{"formula": "HfZr4C4N", "sg": "I4/mmm", "xc": "SevenNet-l3i5 (machine-learned potential)", "C44 [GPa]": 131.6, "ν (Hill average)": 0.241, "longitudinal wave velocity of the polycrystalline aggregate [km/s]": 7.385, "S-wave velocity of the polycrystalline material [km/s]": 4.312, "θ_D^el [K]": 607.1}
{"formula": "Sc4PdAg3", "sg": "P4/mmm", "xc": "HSE06 hybrid DFT", "frequency of the lowest Γ-point optical mode (negative values denote imaginary frequencies) [1/cm]": 59.65}
{"formula": "ordered Si2.5Ge0.5C2", "sg": "Imm2", "case": "+2% strain along the [100] axis, no transverse cell relaxation", "xc": "LAK", "DOS within ~0.2 eV of E_F [states/eV per atom]": 0.072}
{"formula": "Pd4In3Sn2Sb", "sg": "P3m1", "xc": "SevenNet-l3i5 (machine-learned potential)", "remark": "without LO-TO splitting", "maximum zone-center phonon frequency (no LO-TO splitting) [1/cm]": 159}
{"formula": "Sn4Si3", "sg": "R3m", "case": "+2% (0001) biaxial strain", "xc": "PET-OMat-S (machine-learned potential)", "strain energy per atom [meV/atom]": 6.851, "mean in-plane stress (negative in compression) [GPa]": 1.869}
{"formula": "In3Ga2P3Sb2", "sg": "Imm2", "xc": "SevenNet-0 (machine-learned potential)", "θ_D^el [K]": 211.3}
{"formula": "NiZrO3", "sg": "R-3", "xc": "r2SCAN meta-GGA", "net spin moment [μ_B/atom]": 0.00}
{"formula": "CrIr3", "sg": "P63/mmc", "case": "+1.5% axial strain in the [0001] direction", "xc": "DFT-LDA", "DOS within ~0.2 eV of E_F [states/eV per atom]": 0.848, "largest local magnetic moment (spin contribution) [μ_B]": 0.000}
{"formula": "Ag2CdSiSe4", "sg": "I-42m", "xc": "PBE0", "remark": "doubtful", "calculated energy gap [eV]": 2.05}
{"formula": "Pt2NiZn", "sg": "Pmmm", "case": "(010)-layered antiferromagnetic order", "xc": "r2SCAN meta-GGA", "density [g cm⁻³]": 15.55, "average nearest-neighbor distance [angstrom]": 2.645}
{"formula": "PuSe2", "sg": "P4/nmm", "case": "+1% (001) biaxial strain", "xc": "MACE-MPA-0 (machine-learned potential)", "strain energy per atom [meV/atom]": 2.110, "mean in-plane stress (negative in compression) [GPa]": 1.434}
{"formula": "Tl3ClBr2", "sg": "P-3m1", "xc": "HSEsol+SOC", "frequency of the lowest Γ-point optical mode (negative values denote imaginary frequencies) [1/cm]": 28.36}
{"formula": "C2HgN2Se2", "sg": "C2/m", "case": "under 2 GPa", "xc": "HSE06+D3", "volume per atom [Å3/atom]": 20.0}
{"formula": "ZnPbO3", "sg": "R32", "xc": "r2SCAN meta-GGA", "lattice parameter along the a axis [angstrom]": 5.415, "c [angstrom]": 14.57, "density [g cm⁻³]": 8.631, "average nearest-neighbor distance [angstrom]": 2.089}
{"formula": "CaTiF6", "sg": "Fm-3m", "xc": "DFT (PBEsol)", "calculated energy gap [eV]": 4.82}
{"formula": "ZrB", "sg": "Pnma", "xc": "DFT (PBEsol)", "DOS within ~0.2 eV of E_F [states/eV per atom]": 0.653, "VRH shear modulus G [GPa]": 140.1, "aggregate Young's modulus Y (VRH) [GPa]": 333.3, "ν (Hill average)": 0.189, "longitudinal wave velocity of the polycrystalline aggregate [km/s]": 7.551, "S-wave velocity of the polycrystalline material [km/s]": 4.675}
{"formula": "rocksalt NiO", "case": "+1.6% (001) biaxial strain", "xc": "DFT-LDA", "remark": "not the ground state", "net spin moment [μ_B/atom]": 0.00}
{"formula": "Sc2Ru4GaZn", "sg": "P4/mmm", "xc": "AM05", "DOS within ~0.2 eV of E_F [states/eV per atom]": 1.132}
{"formula": "Ru5Pt4", "sg": "I4/mmm", "case": "+1% uniaxial strain along [110]", "xc": "SevenNet-l3i5 (machine-learned potential)", "strain energy per atom [meV/atom]": 0.725, "uniaxial stress σ (positive in tension) [GPa]": 1.575}
{"formula": "TiFe2Al", "sg": "P4/mmm", "case": "-2.25% (100) biaxial strain", "xc": "PBEsol+DMFT", "largest paramagnetic-state d-shell local moment at long times [μ_B]": 0.324, "largest equal-time local magnetic moment of any d shell [μ_B]": 1.676, "QP mass enhancement": 1.441}
{"formula": "NaCl-type CdS", "case": "under 7.5 GPa", "xc": "DFT (PBEsol)", "remark": "doubtful: the gap is so narrow that the bands may be crossed or inverted", "calculated smallest direct gap [eV]": 2.331, "experiment": "CdS (greenockite, P63mc) at ambient pressure: band gap 2.4 eV"}
{"formula": "NpSn3", "sg": "P4/mmm", "case": "+1.5% biaxial strain parallel to (100), zero out-of-plane strain", "xc": "PBEsol+SOC", "net spin moment [μ_B/atom]": 0.00}
{"formula": "Si", "sg": "C2/m", "case": "+3.6% (010) biaxial strain", "xc": "GFN1-xTB (tight binding)", "hole effective mass (harmonic mean over directions) [m_0]": 0.427, "strain energy per atom [meV/atom]": 25.22, "mean in-plane stress (negative in compression) [GPa]": 4.538, "experiment": "unstrained Si (Fd-3m): hole mass 0.49 m_e (300 K)"}
{"formula": "BaSr3Zr4O12", "sg": "Amm2", "xc": "LAK", "remark": "doubtful: it includes the strain energy of another functional's geometry", "heat of formation [eV atom⁻¹]": -3.65}